First-principles data

scalar-relativistic MP2 predicts that an isolated pair of neutral B and Os atoms (lowest electronic state found, classical scattering by the repulsive part of the potential, by centre-of-mass energy) (remark: not checked against measurements) has a momentum-transfer cross section (at 100 eV) of 2.49 Å², a momentum-transfer cross section (at 300 eV) of 1.48 Å², a momentum-transfer cross section (at 1000 eV) of 0.720 Å² and a momentum-transfer cross section (at 3000 eV) of 0.330 Å².
DFT-HSE06 gives a Si dangling bond (backed by three Si) near the interface of HfO2/SiO2 on Si(001) (model 2) (0.6 Å into the Si from interface 1, the upper (001) face of Si against SiO2, total charge 0, reaction: Si• + H2 → Si-H + H) (remark: one path at one site in one model; the products have a lower arrangement; this method missed its lab check) an energy of the final state relative to the neutral dangling bond alone and H2 in the gas of 1.09 eV.
DFT-r2SCAN predicts that the argon interstitial (Ar_i) in gallium(III) nitride has a Bader charge of the Ar atom (defect charge +2) of -0.07 e, a Bader charge of the Ar atom (defect charge +1) of -0.05 e and a Bader charge of the Ar atom (defect charge 0) of -0.09 e.
BEEF-vdW on rescaled rev-vdW-DF2 geometries predicts that I substituting for one Si atom at a depth of 4.4 Å in Co/Si-terminated CoSi(100) (remark: the same calculation in rev-vdW-DF2 missed its lab check on pure metals; the clean slab may be magnetic) has a substitution energy (I taken from gaseous HI minus ½ H2, Si returned to solid Si) of 5.56 eV.
DFT-r2SCAN gives the sodium interstitial (Na_i) in B20 ruthenium monosilicide (remark: this charge state isn't settled) a distance from the Na atom to its nearest neighbour, Si (charge +1) of 2.27 Å.
r2SCAN+rVV10 with HSE06 band edges gives the silver interstitial (Ag_i) in hexagonal boron nitride (remark: a lower state may be missing) a zero phonon line (hole capture at charge 0) of 4.01 eV, a relaxation energy (hole capture at charge 0) of 0.71 eV, a mean phonon energy (hole capture at charge 0) of 90 meV, a lower bound on the Huang Rhys factor (hole capture at charge 0) of 7.9, a classical barrier to nonradiative capture (hole capture at charge 0) of 3.83 eV and an emission width at 300 K (hole capture at charge 0) of 0.62 eV.
r2SCAN+rVV10 gives zinc blende Al0.75Sc0.25N with Zn on 2.08% of the cation sites and Si on 2.08% of the cation sites (stress-free, one quasi-random Al34Sc12SiZnN48 cell) a mean Bader charge of Al of 2.48 e, a mean Bader charge of Sc of 1.86 e, a mean Bader charge of Zn of 1.04 e, a mean Bader charge of Si of 3.12 e and a mean Bader charge of N of -2.31 e.
r2SCAN on r2SCAN+rVV10 geometries gives an Al atom (in CH3Al; bonded to C, and to 2 O of the surface) of the adsorbed product of the step O-AlMe2* + H → O-AlMe* + CH4 (earlier: AlMe3 monomer binds at O-H and loses Me as CH4) on α-cristobalite SiO2 (101) with silanol number αOH = 4.9 nm⁻² (single silanols) (coverage 0.61 per nm²) (remark: the product may have lower forms) a Bader charge of Al (ground state) of 1.66 e, a Bader charge of Al (with the core hole, counting its charge) of 2.01 e, a local spin moment of Al (ground state) of 0.21 μB, a local spin moment of Al (with the core hole) of 0.35 μB and an adsorbate's gain of Bader electrons with the core hole (which overstates the charge transfer) of 0.33.
DFT-r2SCAN predicts that wolfram (Im-3m) (in biaxial tension in (110), equal strains in the plane, free along its normal) (remark: past the first instability in r2SCAN) has a mean in-plane true stress (at 10% biaxial strain) of 30.2 GPa, a mean in-plane true stress (at 12% biaxial strain) of 29.9 GPa and a mean in-plane true stress (at 14% biaxial strain) of 27.2 GPa.
DFT-r2SCAN predicts that an In atom (neighbours O at 2.04, 2.13, 2.14, 2.23 and 2.23 Å; nearest metal Ga at 2.95 Å; 4.39 Å from the defect) at an O vacancy (charge +1; the missing O was bonded to 1 In and 2 Ga; nearest metals Ga at 1.8 Å, Ga at 1.9 Å, In at 2.0 Å, Ga at 3.0 Å and Ga at 3.3 Å) in a-In-Ga-O (cation ratio In:Ga = 1:2) (remark: not checked against measurements; a learned potential made the glass; this method's Ga and In couplings were 30 to 70% too small in two measured radicals; the isotropic part lacks core polarization; this form is never the stable one in HSE06) has an isotropic ¹¹⁵In hyperfine coupling of 172 MHz, a principal ¹¹⁵In hyperfine value (smallest in size) of 171 MHz, a principal ¹¹⁵In hyperfine value (middle in size) of 171 MHz and a principal ¹¹⁵In hyperfine value (largest in size) of 176 MHz.
DFT-r2SCAN predicts that interstitial F next to interstitial H in bixbyite In2O3 (Ia-3) (charge 0, C1 symmetry, local vibrational mode: the 5th highest of 6, mostly of atoms other than the defect's H and F) (remark: its lab check passed, but had no case like this; may lie within the host's longitudinal optical band) has a harmonic wavenumber of 655 cm-1 and a harmonic wavenumber (¹⁸O in place of ¹⁶O at an O 2.51 Å from the defect's F) of 641 cm-1.
PBE0-D3(BJ) predicts that the gas-phase reaction Rh(MeCp)(C4H6) → Rh(C4H6) + MeCp (C4H6: butadiene) has a shortest Rh-C distance to the leaving ligand in the reactant of 2.186 Å, a longest Rh-C distance to the leaving ligand in the reactant of 2.255 Å, a total Wiberg-Mayer bond order to the leaving ligand of 1.18, a Bader charge on the leaving ligand in the reactant of -0.22 e and an electronic dissociation energy to unrelaxed fragments of 476 kJ/mol.
r2SCAN on r2SCAN+rVV10 geometries predicts that a surface W atom (bonded to 3 C; level with the surface's top heavy atom; one of 12 alike) of bare WC(0001), ending in W has a Bader charge of W (ground state) of 0.70 e and a Bader charge of W (with the core hole, counting its charge) of 0.13 e.
TASK predicts that C on Si's site near the interface of SiO2 on the polar faces of 4H-SiC (1.4 Å into the 4H-SiC from interface 2, the C face, (000-1), of 4H-SiC against SiO2, at a site bonded to 4 C) (remark: one site in one model; the same calculation in HSE06 missed its lab check) has an effective correlation energy U (charge 0) of 3.53 eV.
DFT-PBEsol gives the band of the Si-H stretch of SiH bonded to three Si (one mode per cell) at the reacting site after the step AsH3(g) → AsH2* + H* (at the two atoms of one dimer (bare Si and bare Si)) on clean Si(001)-(2×1) surface (2.4 nm² cell) (remark: not checked against measurements; the product may have lower forms; rough, from few k-points) an infrared intensity (per cell, summed over both in-plane directions) of 17 km/mol.
ωB97M-V/SMD//B3LYP-D4 predicts that water-solvated NbO(OH)2-NHNbO(OH)2 (before any attack on the bond shown by the dash) has a Nb-N Wiberg bond order (bond to the leaving group) of 0.88, an intrinsic atomic orbital charge on the central Nb of 1.85 e, an intrinsic atomic orbital charge on the leaving N of -1.02 e, a HOMO energy of -10.074 eV and a LUMO energy (may be a diffuse state) of 0.548 eV.